Computed values

| Compound | Space group | Functional | Average volume per atom [Å³/atom] |
|---|---|---|---|
| Cr₃MnSn₂ | P4mm | LDA | 13.5 |
| MoTi2Al | Fm-3m | PET-OMat-S (machine-learned potential) | 16.0 |